When Cs2MgMnAg2S4 (C222, no. 21) is calculated with HSE06 hybrid DFT, the enthalpy of formation is -1.06 eV per atom.

We ran vdW-DF-C09 on LaBiS (P4/nmm) (remark: doubtful: it includes the strain energy of another functional's geometry) and found that its enthalpy of formation is -1.68 eV per atom.

When AlPd3 (Pm-3m) is calculated with RPA@PBEsol (remark: doubtful: it includes the strain energy of another functional's geometry), the enthalpy of formation is -0.64 eV per atom.

When ScZrNi4Al2 (P-6m2) is calculated with GGA-PBEsol, the enthalpy of formation is -0.62 eV per atom.

We ran r2SCAN meta-GGA on Ru2P2SeS (P-1, no. 2) (P-1 order with 64% unlike pairs) and found that its enthalpy of formation is -0.60 eV per atom.

We ran PET-MAD-S 1.6+D3(BJ) (machine-learned potential) on C20H12N4S4 (C2/c) and found that its enthalpy of formation is 0.03 eV per atom.

We ran HSE06 hybrid DFT on CaYSeS (R3m, no. 160) (remark: doubtful: it includes the strain energy of another functional's geometry) and found that its enthalpy of formation is -2.14 eV per atom.

We ran PET-OMat-S (machine-learned potential) on CoPb2 (Fddd, no. 70) and found that its enthalpy of formation is 0.30 eV per atom.